N vacancy near the Si$_3$N$_4$/polar-Al$_{0.25}$Ga$_{0.75}$N interfaces, 1.2 Å into the a-Si$_3$N$_4$ layer from interface 1 with the (0001) metal face of Al$_{0.25}$Ga$_{0.75}$N / HSE06 hybrid DFT (remark: one site in one model; a metastable level; this method missed its lab check) / thermodynamic charge-state transition energy (+3/+2) from the valence band top of Al$_{0.25}$Ga$_{0.75}$N: 1.35 eV